Q: What does r2SCAN+rVV10 give for rock salt GaN with Li on 2.08% of the cation sites and Hf on 4.17% of the cation sites (stress-free, one quasi-random Ga45Hf2LiN48 cell)?
A: The unit-cell volume per cation site is 18.94 Å^3.

Q: What does r2SCAN+rVV10 give for wurtzite AlN doped with 25% Fe on the cation sites (cell and ions relaxed to zero stress, single Al36Fe12N48 SQS cell) (remark: an electronic state is unsure)?
A: The unit-cell volume per cation site is 21.44 Å^3, the axial ratio c/a is 1.600, the mean wurtzite u value is 0.3819 and the total magnetic moment of the cell (spin only, ferromagnetic initialization) is 60 μ_B.

Q: What does r2SCAN+rVV10 give for the antipolar Pbca phase of ZrO2 with 6.25% cation-site Y and 3.12% anion-site Cl substitution (cell and ions relaxed to zero stress, single Zr30Y2O62Cl2 SQS cell)?
A: The unit-cell volume per cation site is 34.56 Å^3.

Task: estimate the r2SCAN+rVV10 result for Zn+Mo co-substituted rocksalt GaN (cation-site fractions: 25% Zn, 8.33% Mo) (cell and ions relaxed to zero stress, single Ga32Zn12Mo4N48 SQS cell).
Answer: unit-cell volume per cation site 19.45 Å^3

Task: estimate the r2SCAN+rVV10 result for zinc-blende AlN co-doped with 4.17% Si on the cation sublattice and 4.17% C on the anion sublattice (cell and ions relaxed to zero stress, single Al46Si2C2N46 SQS cell).
Answer: unit-cell volume per cation site 20.80 Å^3

Q: What does r2SCAN+rVV10 give for cation–anion codoped Pca2₁ Hf0.5Zr0.5O2 (Ta on 12.5% of cation sites, N on 6.25% of anion sites) (cell and ions relaxed to zero stress, single Hf14Zr14Ta4O60N4 SQS cell)?
A: The unit-cell volume per cation site is 33.22 Å^3 and the mean anion polar displacement (fluorite reference) is 0.286 Å.

Q: What does r2SCAN+rVV10 give for wurtzite Al0.75Sc0.25N with Ca on 4.17% of the cation sites and Hf on 4.17% of the cation sites (stress-free, one quasi-random Al32Sc12Hf2Ca2N48 cell, uniform polarization reversal through the layered hexagonal structure)?
A: The volume per cation site at the transition state is 22.27 Å^3, the transition-state c/a ratio is 1.286 and the calculated bandgap energy (at the transition state) is 2.2 eV.

Task: estimate the r2SCAN+rVV10 result for the nonpolar orthorhombic Pbcn polymorph of HfO2 at cation fractions of 9.38% Ga and 9.38% V (cell and ions relaxed to zero stress, single Hf26Ga3V3O64 SQS cell).
Answer: unit-cell volume per cation site 35.04 Å^3

Task: estimate the r2SCAN+rVV10 result for Sr-substituted Pbca ZrO2 (antipolar orthorhombic), Sr/(all cations) = 6.25%, compensating O vacancy site fraction = 3.12% (epitaxially strained to the (001) plane of the polar phase at +2% biaxial strain, in its own lowest-energy orientation, single Zr30Sr2O62 SQS).
Answer: unit-cell volume per cation site 34.88 Å^3 and σin-plane, mean (+ tensile, − compressive) 5.0 GPa